First-principles data

Calculations on Cu on Ga's site in beta-Ga2O3 (C2/m) (charge 0, spin 1, on the Ga site with 6 O at a mean 2.00 Å, about Cs symmetry, nucleus: Ga with 4 O at 1.83 to 1.87 Å, 3.28 Å from the atom with the most spin) with r2SCAN on HSE06 geometries (remark: the isotropic part lacks core polarization; in a test radical the isotropic part was over 25% off the all-electron value) yield an isotropic ⁶⁹Ga hyperfine coupling a of -8.10 MHz and an axial ⁶⁹Ga hyperfine coupling b (A∥ = a + 2b) of 0.51 MHz.
With HSE06, we obtain for Sn on Ga's site next to interstitial F in InGaZnO4 (P2/m) (Ga and Zn ordered in rows, charge +1, spin 1/2, about Cs symmetry, nucleus: Ga with 4 O at 1.81 to 1.86 Å, 1.81 Å from the atom with the most spin) (remark: the isotropic part lacks core polarization) an isotropic ⁶⁹Ga hyperfine coupling a of -76.0 MHz and an axial ⁶⁹Ga hyperfine coupling b (A∥ = a + 2b) of 1.29 MHz.
Calculations on nitrogen on the gallium site in GaN (charge +3, spin 1/2, about Cs symmetry, nucleus: Ga with 4 N at 1.93 to 1.97 Å, 4.96 Å from the atom with the most spin) with HSE06 (remark: rough, as it's sensitive to the k-mesh; the isotropic part lacks core polarization) yield an isotropic ⁶⁹Ga hyperfine coupling a of -3.95 MHz and an axial ⁶⁹Ga hyperfine coupling b (A∥ = a + 2b) of 0.37 MHz.
With HSE06, we obtain for gallium on the arsenic site in GaAs (charge +1, spin 3/2, about Td symmetry, nucleus: Ga with 4 As at 2.45 to 2.47 Å, 6.21 Å from the atom with the most spin, mean of 12 alike) (remark: the ground state is unsure; the isotropic part lacks core polarization) an isotropic ⁶⁹Ga hyperfine coupling a of 8.84 MHz and an axial ⁶⁹Ga hyperfine coupling b (A∥ = a + 2b) of 2.17 MHz.
With DD-PBE0 on HSE06 geometries, we obtain for a phosphorus vacancy in GaP (charge -2, spin 1/2, about C2 symmetry, nucleus: Ga with 3 P at 2.39 to 2.58 Å and 1 Ga at 2.73 Å, 3.25 Å from the atom with the most spin, mean of 2 alike) (remark: this charge is never the stable one; rough, as it's sensitive to the k-mesh; the isotropic part lacks core polarization) an isotropic ⁶⁹Ga hyperfine coupling a of 358 MHz and an axial ⁶⁹Ga hyperfine coupling b (A∥ = a + 2b) of 9.91 MHz.